Calculated properties

1. 1T-NiTe2: r2SCANh lattice constant a 3.861 Å, lattice constant c 5.385 Å [observed: a = 3.869, c = 5.308 Å (melonite, cadmium iodide type)]